Calculations on gaseous NbF5(NCMe)⁻ (doublet, in loosely held pieces, anion of: (acetonitrile)pentafluoroniobium) with ωB97X-D3(BJ) yield a minimum Nb-F distance of 1.886 Å and a distance between the niobium and nitrogen atoms of 6.397 Å.